With DFT-r2SCAN, we obtain for AlBO4Rb2 (F-43m) a calculated Eg (direct) of 5.59 eV.
Calculations on Cd2CuInSe4 (I-42m) with DFT-r2SCAN yield an ε∞ (r2SCAN) of 9.07.
Calculations on the Nd4O5Se (01-12) surface (P-3m1) with DFT-r2SCAN (remark: on (01−12), C next to Nd, H to O) yield an E_ads(dissociated CH4, adjacent fragments, r2SCAN) of 0.39 eV.
With r2SCAN+rVV10, we obtain for GaMg2NaTe4 (I-42m) a volume per atom of 34 A^3/atom.
With r2SCAN+rVV10, we obtain for Br4Te2V3 (P-3m1) a mass per unit volume of 5.26 g/cm3, an energy relative to the most stable decomposition products of 42 meV/atom, an atomisation energy per atom of 3.85 eV per atom and a density of states at the Fermi level of 0.16 per eV per atom.
Calculations on Ge2Nb9S6 (P-62m) with DFT-r2SCAN yield a volume per atom of 19 A^3/atom.
Calculations on the (110) surface of ThSiS4 (I41/a) with DFT-PBEsol yield a surface energy per unit area of 0.4 J m-2.
Calculations on the Ga3O5Y12 (110) surface (Ia-3d) with DFT-r2SCAN yield a ΔE_ads of undissociated H2 at the r²SCAN level of -0.16 eV.